## Cu⁺ + F + 2e⁻ channel of gas-phase CuF electron ionization
PBE0-D3(BJ)//ωB97X-D3(BJ) results
remark: not checked against measurements
thermodynamic threshold (T = 0 K): 11.93 eV

## gas-phase dissociative ionization e⁻ + MoO2MeCl → MoO2Cl + CH3⁺ + 2 e⁻
PBE0-D3(BJ)//ωB97X-D3(BJ) results
remark: not checked against measurements
thermodynamic threshold (T = 0 K): 12.94 eV

## gas-phase electron-impact dissociative ionization V(NH₂)₄ + e⁻ → NH₂⁺ + V(NH₂)₃ + 2e⁻
B2GP-PLYP-D3(BJ)//ωB97X-D3(BJ) results
remark: not checked against measurements
thermodynamic threshold (T = 0 K): 14.52 eV

## electron-impact ion-pair formation from gas-phase VCl₃I giving VCl₂I⁺ and Cl⁻
PBE0-D3(BJ)//ωB97X-D3(BJ) results
remark: not checked against measurements
thermodynamic threshold (T = 0 K): 8.52 eV